First-principles data

hexagonal Fe3RhIr3 (P63/m); DFT (r2SCAN); nearest neighbours (Fe–Ir): 2.58 Å; nearest neighbours (Rh–Ir): 2.66 Å
rhombohedral TlCd2SbO6 (R3); DFT (r2SCAN); nearest neighbours (Sb–O): 1.98 Å; nearest neighbours (Tl–O): 2.20 Å; nearest neighbours (Cd–O): 2.21 Å
Ni2Rh3O8 (C2/m); r2SCAN+U; nearest neighbours (Rh–O): 1.94 Å; nearest neighbours (Ni–O): 1.96 Å
Ti5Fe4Pt (P4/mmm); DFT (r2SCAN); nearest neighbours (Ti–Fe): 2.54 Å; nearest neighbours (Ti–Pt): 2.73 Å
triclinic ScPSe3S (P-1); r2SCAN+rVV10; nearest neighbours (P–S): 2.06 Å; nearest neighbours (P–Se): 2.17 Å; nearest neighbours (Sc–Se): 2.67 Å
YScAgAu (P4mm); DFT (r2SCAN); nearest neighbours (Sc–Au): 2.91 Å; nearest neighbours (Sc–Ag): 2.95 Å; nearest neighbours (Y–Au): 3.12 Å
RbPbCrF6 (P3); r2SCAN+U; nearest neighbours (Cr–F): 1.89 Å; nearest neighbours (Pb–F): 2.40 Å; nearest neighbours (Rb–F): 2.81 Å
orthorhombic MgZrInAl (Pmmm); DFT (r2SCAN); nearest neighbours (Mg–In): 3.00 Å; nearest neighbours (Zr–Al): 3.00 Å
cubic MnFe3 (Fm-3m); DFT (r2SCAN); nearest neighbours (Fe–Fe): 2.53 Å; nearest neighbours (Mn–Fe): 2.53 Å
layered perovskite Rb2MnF4; r2SCAN+U; nearest neighbours (Mn–F): 2.11 Å; nearest neighbours (Rb–F): 2.78 Å
orthorhombic Nb14WFe (Cmmm); DFT (r2SCAN); nearest neighbours (Nb–Fe): 2.75 Å; nearest neighbours (Nb–W): 2.75 Å; nearest neighbours (Nb–Nb): 2.83 Å
tetragonal GaAl8 (I4/mmm); DFT (r2SCAN); nearest neighbours (Al–Al): 2.80 Å; nearest neighbours (Ga–Al): 2.83 Å
orthorhombic ordered Cs0.5Na0.5Sb (Pnma); r2SCAN+rVV10; nearest neighbours (Sb–Sb): 2.87 Å; nearest neighbours (Na–Sb): 3.16 Å; nearest neighbours (Cs–Sb): 3.92 Å
hexagonal Ti3Nb3GeSi2 (P-62m); DFT (r2SCAN); nearest neighbours (Ti–Ge): 2.51 Å; nearest neighbours (Ti–Si): 2.58 Å; nearest neighbours (Nb–Si): 2.72 Å
monoclinic Cs2La2CeO6 (C2/m); DFT (r2SCAN); nearest neighbours (Ce–O): 2.25 Å; nearest neighbours (La–O): 2.41 Å; nearest neighbours (Cs–O): 3.14 Å
triclinic BaCu2(PO4)2 (P-1); r2SCAN+U; nearest neighbours (P–O): 1.51 Å; nearest neighbours (Cu–O): 1.90 Å; nearest neighbours (Ba–O): 2.72 Å